First-principles data

Ti2NbHf2C5 in Imm2 | r²SCAN | cell length a: 3.174 Å | cell length b: 4.496 Å | lattice parameter c: 15.86 Å | density ρ: 8.890 g/cm³ | ⟨d_NN⟩: 2.215 Å | minimum first-shell distance around C: 2.175 Å
ScInN2 in R-3m, +2% biaxial strain in the (0001) plane | PBEsol | cell length a: 3.317 Å | lattice parameter c: 15.39 Å | density ρ: 6.379 g/cm³ | ⟨d_NN⟩: 2.287 Å | minimum first-shell distance around N: 2.268 Å | maximum first-shell N–neighbour separation r_max: 2.343 Å
CoCdK2P2 in Cmce | PBE | cell length a: 12.09 Å | cell length b: 15.57 Å | lattice parameter c: 6.090 Å
Pb8C7Ge in P3m1 | rev-vdW-DF2 | cell length a: 3.761 Å | lattice parameter c: 26.49 Å | density ρ: 9.284 g/cm³ | ⟨d_NN⟩: 2.344 Å | minimum first-shell distance around Ge: 2.899 Å | maximum first-shell Ge–neighbour separation r_max: 2.924 Å
ordered Hf0.5Ti0.5GeSi in F222, -1% uniaxial strain parallel to [100] | PBEsol | cell length a: 4.934 Å | cell length b: 8.523 Å | lattice parameter c: 8.853 Å | density ρ: 7.633 g/cm³ | ⟨d_NN⟩: 2.621 Å | minimum first-shell distance around Ge: 2.611 Å
Ti2CSi in R-3m, +0.8% biaxial strain in the (0001) plane | PBEsol | cell length a: 3.050 Å | lattice parameter c: 19.21 Å | density ρ: 4.371 g/cm³ | ⟨d_NN⟩: 2.256 Å | minimum first-shell distance around Si: 2.697 Å | maximum first-shell Si–neighbour separation r_max: 3.050 Å
Ti5ZrN6 in C2/m, +1.2% uniaxial strain parallel to [100] | PBE | cell length a: 16.03 Å | cell length b: 3.042 Å | lattice parameter c: 5.282 Å | density ρ: 5.677 g/cm³ | ⟨d_NN⟩: 2.124 Å | minimum first-shell distance around N: 2.097 Å
MgZn6O7 in R3m | PBEsol | cell length a: 3.222 Å | lattice parameter c: 55.09 Å | density ρ: 5.317 g/cm³ | ⟨d_NN⟩: 1.969 Å
Mo2WN3 in P-6m2, -3% uniaxial strain parallel to [0001] | PBEsol | cell length a: 2.852 Å | lattice parameter c: 16.53 Å | density ρ: 11.92 g/cm³ | ⟨d_NN⟩: 2.141 Å | minimum first-shell distance around Mo: 2.135 Å | maximum first-shell Mo–neighbour separation r_max: 2.159 Å
HfTi3O8 in Pmmm | PBE | cell length a: 3.045 Å | cell length b: 6.636 Å | lattice parameter c: 6.656 Å | density ρ: 5.558 g/cm³ | ⟨d_NN⟩: 1.983 Å
wurtzite ZnS in P63mc, -1.6% biaxial strain in the (0001) plane | PBEsol | cell length a: 3.723 Å | lattice parameter c: 6.274 Å | density ρ: 4.297 g/cm³ | ⟨d_NN⟩: 2.301 Å | minimum first-shell distance around Zn: 2.301 Å | maximum first-shell Zn–neighbour separation r_max: 2.315 Å [lab value: unstrained ZnS (wurtzite 2H, P63mc): a = 3.82, c = 6.26 Å (synthetic), density 4.09 g/cm³ (X-ray density)]
ordered In0.875Ga0.125As0.125Sb0.875 in R3m, -2.4% uniaxial strain parallel to [0001] | PBE | cell length a: 4.652 Å | lattice parameter c: 88.29 Å | density ρ: 5.421 g/cm³ | ⟨d_NN⟩: 2.788 Å | minimum first-shell distance around Ga: 2.678 Å | maximum first-shell Ga–neighbour separation r_max: 2.782 Å
ordered In0.5Al0.25Ga0.25S0.25Se0.75 in P3m1, -0.8% uniaxial strain parallel to [1-100] | PBE+D3(BJ) | cell length a: 3.813 Å | lattice parameter c: 16.38 Å | density ρ: 4.768 g/cm³ | ⟨d_NN⟩: 2.529 Å | minimum first-shell distance around Se: 2.472 Å | maximum first-shell Se–neighbour separation r_max: 2.620 Å
SnTiPb2O6 in P4/mmm, at 12 gigapascals | PBEsol | cell length a: 5.536 Å | lattice parameter c: 3.933 Å | density ρ: 9.325 g/cm³ | ⟨d_NN⟩: 2.097 Å | minimum first-shell distance around O: 1.907 Å | maximum first-shell O–neighbour separation r_max: 2.007 Å
NiIrMnNb in Pmm2 | PBEsol | cell length a: 2.730 Å | cell length b: 3.688 Å | lattice parameter c: 5.354 Å | density ρ: 12.29 g/cm³ | ⟨d_NN⟩: 2.577 Å | minimum first-shell distance around Mn: 2.609 Å
ZrSe2 in P-3m1 | PBE+D3(BJ) | cell length a: 3.733 Å | lattice parameter c: 6.018 Å | density ρ: 5.696 g/cm³ | ⟨d_NN⟩: 2.682 Å | minimum first-shell distance around Zr: 2.682 Å | maximum first-shell Zr–neighbour separation r_max: 2.682 Å [lab value: a = 3.79, c = 6.18 Å (CdI2 type), density 5.47 g/cm³]